Calculated properties

HfWRe in No. 74 by r2SCAN => average volume per atom 17.6 Å^3/atom
Ba8Sr8Ti15SiO48 in I4mm, (001) surface by r2SCAN (remark: may be polar) => surface energy 1.24 J/m2
NaReO4 in No. 88 by a search for hops corrected in HSE06 (with a learned potential, which alone relaxed some or all structures) (remark: here with no correction for the supercell's size) => HSE06 hydrogen interstitial migration energy for three-dimensional diffusion 0.401 eV
Ni5Zn in Cmmm, (010) surface by r2SCAN => surface energy 2.16 J/m2
Y8C3O2(110) in No. 12 by r2SCAN+rVV10 => work function Φ 3.18 eV
C6O2F4 in No. 14, point defect Sb_{F} by the study of a defect (r2SCAN+rVV10, against HSE06's band edges) => E_f(defect) at E_F = (E_V + E_C)/2 for the most favorable chemical potentials 3.24 eV
Li6Pt2Sn in R-3m by r2SCAN => E_f -0.53 eV/atom
KBaFeO3 in No. 64 by r2SCAN+U => net magnetic moment μ 0.00 μB/atom
Ti5Mn7 in No. 164, no spin by r2SCAN => volumetric mass density 6.69 g/cm³, cohesive energy per atom 3.82 eV/atom, N(E_F) 1.212 per eV per atom
Mg2Co3Si(11-22) in No. 194 by r2SCAN => work function Φ 4.04 eV
Sr2Ag6In in No. 164 by PBEsol => compression modulus 63 GPa
MgGa2SnAs4 in No. 82 by r2SCAN => G 34 GPa, E 86 GPa